Simulation summary

With RPBE, we obtain for Y at the Σ13 (320)[001] STGB in fcc Cu (one solute per 0.69 nm² of boundary area) (remark: the same calculation in r2SCAN missed its lab check) a segregation energy at the preferred site with respect to the substitutional position in bulk Cu (negative = exothermic) of -1.56 eV.

Calculations on Cl at the coincidence interface of Cu(111) with two sheets of 2H-MoS2 (on the most open Cu position, 1 solute per 1.04 nm², 19:12 surface-cell ratio, 6.6° in-plane rotation, MoS2 under -0.2% and -0.2% strain) with r2SCAN+rVV10 (remark: not checked against measurements; an idealized interface, with no sites tried inside the MoS2) yield an E_seg relative to a substitutional site in bulk Cu (negative if bound) of -1.42 eV.

Calculations on interfacial P at coincident Cu(001)/TiN(001) (Cu replaced by a solute atom 1.3 Å from the interface, coverage one solute per 0.83 nm², 13 and 9 surface cells matched, relative rotation 33.7°, TiN strained 1.5% and 1.5%) with r²SCAN (remark: not checked against measurements; an idealized interface, with no sites tried inside the TiN) yield an E_seg relative to a substitutional site in bulk Cu (negative if bound) of -0.83 eV.

Calculations on Mg at the coincidence interface of Cu(111) with Al-terminated wurtzite AlN(0001) (substituting on the most open Cu site, one solute atom per 0.72 nm², matched at 13:9 surface cells, rotated by 13.9°, AlN strained by -2.2% and -2.2%) with r²SCAN (remark: not checked against measurements; an idealized interface, with no sites tried inside the AlN) yield an E_seg relative to a substitutional site in bulk Cu (negative if bound) of 0.10 eV.